Simulation summary

Q: What does RPBE//r2SCAN+rVV10 give for the reaction O(surface) + 2 HCl(g) → 2 Cl(surface) + H2O(g) on SiO2(0001) α-quartz slab, initially clean with siloxane termination, following replacement of oxygen by chlorine (3.5 O nm⁻², 2 Cl for each) (1.44 nm² slab cell) (remark: not checked against measurements; a rebuilt layer, which a real surface needn't reach)?
A: The mean ΔE_rxn from zero up to this coverage is -0.30 eV and the average reaction energy from 2.8 per nm² to this coverage is -0.18 eV.

Q: What does GGA-PBEsol give for Ni at the coincidence interface of Cu(001) with TiN(001) (one solute atom per 0.83 nm², matched at 13:9 surface cells, rotated by 33.7°, TiN strained by 1.5% and 1.5%) (remark: the same calculation in r2SCAN missed its lab check; an idealized interface, with no sites tried inside the TiN)?
A: The Rice-Wang change in work of separation per solute atom, solute on the TiN fracture surface (negative if embrittling) is 1.80 eV.

Q: What does optB86b-vdW give for AlS/PtS2 bilayer with AlS in the GaSe structure on top, parallel, AbC BccB stacking (stacking written from the bottom layer up, anion sites capitalized, lattice mismatch fully accommodated by strain) (remark: not checked against measurements)?
A: The VBM energy with the top-side vacuum level set to zero is -6.103 eV and the E_CBM − E_vac (top side) is -4.601 eV.

Task: estimate the r2SCAN-D4//ωB97X-D3(BJ) result for the gas-phase ion-pair formation e⁻ + W(CO)4(NMe3) → W(CO)4⁻ + NMe3⁺ + e⁻ (remark: not checked against measurements).
Answer: thermodynamic energy threshold E_thr at 0 K 7.06 eV